First-principles data

Compound & Space group & System & Method & Remark & Effective mass of electrons [m₀] \\
\hline
Mg2CdZnTe4 & Cm & -1.5% uniaxial strain along [001], other dimensions held & GGA-PBEsol & - & 0.13 \\
polar orthorhombic zirconium oxide & - & -1.5% biaxial strain in the (010) plane & r²SCAN & doubtful & 1.86 \\